First-principles data

NaHfCl14 (P1) by r2SCAN+rVV10 → electron effective mass m_n* (density of states) 11 m₀, effective conduction band density of states (300 K) 8.9e+20 cm^-3, E(next same-spin CB) − E(lowest CB) 2.20 eV, opposite-spin CB edge relative to the overall CB minimum 2.20 eV, effective mass (holes) 18 m₀, DOS effective mass m*_DOS (holes) 9.8 m₀
RhGeS3 (P2_1/m) by r2SCAN+rVV10 → PDOS(E_F) of rhodium 4d orbitals per eV per atom of Rh 0.32, PDOS(E_F) of germanium 4s orbitals per eV per atom of Ge 0.25, PDOS(E_F) of germanium 4p orbitals per eV per atom of Ge 0.18, PDOS(E_F) of sulfur 3p orbitals per eV per atom of S 0.26
FrCuS (Cmcm) by hybrid DFT (HSE06) → calculated E_g (direct) 2.60 eV, bandgap calculated with spin–orbit coupling (SOC) 2.57 eV, calculated smallest same-k valence-to-conduction gap with SOC 2.57 eV
Nb2Ni2Al (Cmmm) by DFT (r2SCAN) → minimum Ni–Al interatomic distance 2.45 Å, minimum Nb–Ni interatomic distance 2.65 Å
CoSb2O3I2 (P-1) by r2SCAN+U+rVV10 shifted to the HSE06 gap → optical absorption edge at 1 μm⁻¹ (direct transitions only) 3.27 eV, calculated absorption onset relative to the band gap 0.25 eV, optical absorption edge at 10 μm⁻¹ (direct transitions only) 3.41 eV, linear absorption coefficient (direct transitions, 589 nm) 0.00 per μm, photovoltaic efficiency limit of a 0.5 μm film from direct optical transitions 2.2 %
KNaCaSn (F-43m) by DFT (r2SCAN) → energy above the hull (EAH) 41 meV/atom, cohesive energy per atom 2.18 eV per atom, crystal density 2.99 g/cc, ΔE_f with SOC -0.363 eV per atom
MnPd5Pt6 (Immm) by DFT (r2SCAN) → G-modulus 65.7 GPa, Young's modulus of elasticity 179 GPa, Poisson's ratio (μ) 0.36, crystal density 16.2 g/cc, incompressibility K 217 GPa, universal anisotropy factor A_U 0.70
Li2BaGeSe2S2 (C2) by hybrid DFT (HSE06) → calculated band gap 2.66 eV